Calculated properties

When Sr2TiNbSe6 (strontium titanium niobium selenide) (P4/mmm) is calculated with DFT (PBE) (remark: doubtful), the near-Fermi-level density of states (DOS, window half-width ≈ 0.2 eV) is 0.395 states/eV per atom.
When Co2CS (Pmn21) (-0.5% equibiaxial strain in (010)) is calculated with DFT (PBE) (remark: doubtful), the unit-cell parameter c is 5.190 angstrom.